Calculated properties

- free-standing (100) slab of polar orthorhombic (Pca21) ZrO$_{2}$ with 6 cation layers, polar axis c, with 1 HF taken up on each face per 26 Å² cell: HSE06 on r²SCAN+rVV10 geometries (remark: this method missed its lab check; sensitive to the arrangement of H; the k-mesh can miss a band edge) ionization energy (IE) from the bulk VBM to the mean vacuum level of the two faces 8.77 eV